First-principles data

According to PBEsol on HSE06 geometries, the complex formed by a H interstitial defect and C on the N site (Hᵢ–C_N) in h-boron nitride (at the measured lattice, charge -1, spin 1/2, about C3v symmetry, nucleus: N with 3 B at 1.44 to 1.45 Å, 5.16 Å from the atom with the most spin, mean of 3 alike) (remark: this charge is never the stable one) has an isotropic ¹⁴N hyperfine coupling a of 1.13 MHz, an axial ¹⁴N hyperfine coupling b (A∥ = a + 2b) of 0.11 MHz, a quadrupole coupling eQVzz/h of ¹⁴N of 0.13 MHz and a net spin on the atom (in its Voronoi cell) of 0.004 electrons.
At the G0W0@ωB97X-D3(BJ)//ωB97X-D3(BJ) level, gaseous HfF(OH)2 (name: fluorodihydroxohafnium) (remark: not checked against measurements) shows a binding energy of occupied level 7 (counted from the highest, with levels of like energy grouped) of 17.7 eV, a binding energy of occupied level 8 (counted from the highest, with levels of like energy grouped) of 30.2 eV and a binding energy of occupied level 9 (counted from the highest, with levels of like energy grouped) of 34.6 eV.
At the RPBE level, Ga at the Σ5 (210)/[001] symmetric tilt GB in body-centred cubic Mo (Γ = 1/0.89 atoms/nm²) (remark: the same calculation in r2SCAN missed its lab check) shows a segregation energy from a substitutional site in bulk Mo (negative if bound) (most stable site) of -0.61 eV.
According to DD-RSH-CAM, C on the O site (C_O) in bixbyite indium oxide [Ia3̄] (remark: this charge state isn't settled) has a distance from the C atom to its nearest neighbour, O (charge +6) of 1.26 Å and a displacement of the C atom from the lattice site (charge +6) of 1.59 Å.
At the r2SCAN with a full core hole level, the mean spectrum of 8 random O atoms in a-InGaZnO₄ at a low density of 4.75 g/cm³ (quenched, defect-free, sample ID 7, 1 eV broadening applied, energy calibrant: measured ZnO peak) (remark: such values missed their lab check; a learned potential made the glass) shows an onset of the O K-edge absorption (where the cross-section reaches 0.25 Mb) of 531.80 eV, a centroid of the O K-edge absorption (over 528 to 548 eV) of 538.66 eV and a peak energy of the O K-edge absorption (the only peak) of 534.9 eV.
At the r2SCAN-D4/SMD//B3LYP-D4 with 12 explicit outer waters level, the aqueous equilibrium [Mn(C6H4O2)(H2O)4] ⇌ [Mn(C6H4O2)(OH)(H2O)3]⁻ + H⁺ (ligand, in any protonation state: catecholate) (remark: the same calculation in ωB97M-V/SMD missed its lab check; the method's mean absolute error on like measurements is 2.6 log units) shows a pKa at 25 °C of 7.7.
At the HSE06 level, Cu on the Ti site (Cu_Ti) in rutile (titanium dioxide) (N↑ − N↓ equivalent to 4 μB at q = +1 and 3 μB at q = 0) (remark: the same atoms are lower as another defect; depends on the cell's size; such energies were too low in their lab check) shows a vertical emission energy if radiative (electron capture at charge +1) of 1.84 eV.
At the rev-vdW-DF2 level, Al(CH3CH(CH2)CH3)2Cl adsorbed on Al/Cu-terminated η2-CuAl(001) (axes b < c < a) (remark: this method missed its lab check) shows an adsorption energy (negative if bound) of -1.96 eV and a formation energy (against Al(s), CH4(g), HCl(g) and H2(g)) of 2.05 eV.
At the HSE06 on r2SCAN geometries level, a Ga atom (bonded to 6 O; 3.90 Å from the defect) at an O vacancy (charge +2; the missing O was bonded to 3 Ga; nearest metals Ga at 2.1 Å, Ga at 2.2 Å, Ga at 3.0 Å, Ga at 3.1 Å and Ga at 3.3 Å) in amorphous Ga2O3 (remark: such values missed their lab check; a learned potential made the glass) shows a quadrupole coupling C_Q of ⁷¹Ga of 9.4 MHz.
According to PBEsol, the band of the Si-H stretch of SiH bonded to Ge and two Si (one mode per cell) at the reacting site after the step Br* + H* → HBr(g) (at two bonded surface atoms (Ge-Br and Ge-H)) on otherwise hydrogen-covered silicon (110) face (1.3 nm² surface cell) (remark: not checked against measurements; the product may have lower forms; rough, from few k-points) has an infrared intensity (per cell, summed over both in-plane directions) of 77 km/mol.
According to r2SCAN+rVV10, a surface F atom (bonded to Al, and to Ga of the adsorbate; 0.1 Å below the adsorbate-free surface's top heavy atom; one of 2 alike) beside reacted GaMe3 (split into C2H6Ga (on Al and F) and CH3 (on Al)) on AlN(0001) with 0.75 F per top-layer Al atom (areal coverage of 1.00 per square nanometer) (remark: the slab has an unscreened polarization field; other products may be lower) has a bond length F-Al of 1.73 Å and a bond length F-Ga (to the adsorbate) of 2.00 Å.
According to r2SCAN, a B interstitial defect (Bᵢ) in cubic AlMo₃ [Pm3̄n] (ground-state configuration, B adjacent to 5 Mo and 2 Al, for B₂H₆ reacting to give dissolved B and free H₂) (remark: not checked against measurements) has a solution energy (without zero-point energy) of 2.61 eV and a solution energy (with zero-point energy) of 2.29 eV.